DFT results

Ge3Se4 (C2/m), (010) surface, 5.6 Å film by r²SCAN -> surface energy 0.37 J/m2
MgCd3SeTe3 (P3m1, trigonal), neutral F interstitial (F_i), cell size N_atoms = 32 by r²SCAN -> calculated widest gap near the Fermi level 1.147 eV, calculated gap between filled and empty levels 0.000 eV